Crystal; System; Theory; Remark; Nuclear quadrupole coupling constant C_Q of ¹⁷O [MHz]
low-density a-InGaZnO4 (ρ = 4.75 g/cm³); "O atom (bonded to 3 In; 3.22 Å from the defect) at interstitial H (charge +1; as a hydroxyl; nearest metals In at 2.8 Å, In at 2.8 Å, Ga at 2.8 Å, In at 2.9 Å and Ga at 2.9 Å)"; LAK on r2SCAN geometries; "such values missed their lab check; a learned potential made the glass"; 5.37